Simulation summary

According to LAK on r2SCAN geometries, a Ga atom (bonded to 4 O at 1.80 to 1.90 Å) in InGaZnO4 (amorphous, quench rate = 3 K/ps) (defect-free, melt-quenched sample 7) (remark: such values missed their lab check; a learned potential made the glass) has a ⁷¹Ga quadrupole coupling C_Q (eQV_zz/h) of 18.3 MHz.
At the LAK on r2SCAN geometries level, a Ga atom (bonded to 4 O; 3.88 Å from the defect) at an O vacancy (charge 0; the missing O was bonded to 3 Ga; nearest metals Ga at 1.5 Å, Ga at 1.6 Å, Ga at 2.2 Å, Ga at 3.5 Å and Ga at 3.9 Å) in amorphous In-Ga-O with In:Ga = 1:5 (remark: such values missed their lab check; a learned potential made the glass) shows a ⁷¹Ga quadrupole coupling C_Q (eQV_zz/h) of 15.7 MHz.